First-principles data

Q: What does HSE06 give for S substituting for O (next to 2 Si) in Bi2Si3O9 (P63/m) (1 in 18) (remark: doubtful: it includes the strain energy of another functional's geometry)?
A: The substitutional energy is 4.0 eV.

Task: estimate the vdW-DF result for Ag_Sr in orthorhombic O4 Sn1 Sr2 (#64) (1 of 8 replaced) (remark: doubtful: it includes the strain energy of another functional's geometry).
Answer: substitutional energy 7.0 eV

Task: estimate the PBEsol result for Pt_Mn (4-fold site) in cubic Mn7 O12 Y1 (#204) (1 of 14 replaced) (remark: not the ground state).
Answer: substitutional energy 2.5 eV

Task: estimate the r²SCAN+rVV10 result for Co_Fe in monoclinic FeAsO4 (1 of 8 replaced) (remark: not the ground state; doubtful: it includes the strain energy of another functional's geometry).
Answer: substitutional energy 1.6 eV

Q: What does PBEsol give for P_Te (4-fold site) in cubic Nb3 Sb2 Te5 (#217) (1 of 20 replaced)?
A: The substitutional energy is 1.2 eV.

Task: estimate the MACE-MPA-0 (machine-learned potential) result for In_Zn in tetragonal Fe1 Ir2 Zn1 (#123) (1 of 8 replaced).
Answer: substitutional energy 0.3 eV

Task: estimate the PBEsol result for Hf substituting for Ti in TiSi2C3 (P3m1) (1 in 9).
Answer: substitutional energy 0.4 eV

Task: estimate the GAM result for Au_Ni in orthorhombic Cu1 Ga4 Ni1 (#69) (1 of 4 replaced).
Answer: substitutional energy 1.5 eV

Task: estimate the OFR2 result for Cd_Co in tetragonal B2 Co1 N2 Ni1 Y2 (#115) (1 of 4 replaced) (remark: doubtful: it includes the strain energy of another functional's geometry).
Answer: substitutional energy 2.7 eV

Q: What does LDA give for Pb_Ti in TiO2-II (#60) (1 of 8 replaced) (remark: doubtful: it includes the strain energy of another functional's geometry)?
A: The substitutional energy is 7.3 eV.

Q: What does r²SCAN+D3(BJ)-ATM give for Ge_Te in cubic HgTe (#216) (1 of 27 replaced)?
A: The substitutional energy is 1.8 eV.

Q: What does PBEsol give for Mg substituting for Ti (next to 1 C) in Ti3GaC (C2/m) (1 in 18)?
A: The substitutional energy is 1.2 eV.

Task: estimate the r2SCAN result for N_C (site 5 of 6) in trigonal C6 Mo3 Si2 Ti1 (#156) (1 of 24 replaced) (remark: doubtful: the cells may differ in a second way, such as a distortion that only some of them made, so their differences needn't come from the stated change).
Answer: substitutional energy -1.4 eV

Q: What does PBEsol give for Zr_Bi (site 2 of 3) in monoclinic Bi3 Sb1 Te6 (#11) (1 of 12 replaced)?
A: The substitutional energy is -1.3 eV.

Task: estimate the r2SCAN result for S substituting for Se (site 1 of 2) in Nb2MoSe2Te4 (P3m1) (1 in 8) (remark: doubtful: it includes the strain energy of another functional's geometry).
Answer: substitutional energy -0.1 eV

Task: estimate the SevenNet-0 (machine-learned potential) result for Si_Ga in SC16 GaAs (#205) (1 of 32 replaced).
Answer: substitutional energy 0.3 eV

Q: What does OFR2 give for In substituting for Sn in Zr5Pb3Sn (P63/mcm) (1 in 4) (remark: doubtful: it includes the strain energy of another functional's geometry)?
A: The substitutional energy is 0.4 eV.

Q: What does PBEsol give for As_Te in tetragonal Be1 Te4 Zn3 (#121) (1 of 16 replaced)?
A: The substitutional energy is 1.1 eV.

Q: What does HSE06 give for Pb substituting for Cu in L11 PtCu (R-3m) (1 in 16) (remark: doubtful: it includes the strain energy of another functional's geometry)?
A: The substitutional energy is 0.5 eV.

Task: estimate the r2SCAN result for Zr_La (14-fold site) in orthorhombic ordered LaIn1.5Al0.5 (#69) (1 of 12 replaced).
Answer: substitutional energy 1.5 eV

Q: What does PET-OMat-S (machine-learned potential) give for In_Cd in cubic RbCdF3 (#221) (1 of 7 replaced)?
A: The substitutional energy is -0.3 eV.

Q: What does PBEsol give for In_Ag in cubic Ag1 Cu1 Sn1 (#216) (1 of 8 replaced)?
A: The substitutional energy is -0.4 eV.

Q: What does PBEsol give for Hf substituting for Zr in Tl2PbZrSe4 (C2/c) (1 in 4)?
A: The substitutional energy is 0.1 eV.

Q: What does HSE06 give for B_Si (site 4 of 4) in triclinic P4 Pt1 Si4 (#1) (1 of 16 replaced)?
A: The substitutional energy is 0.8 eV.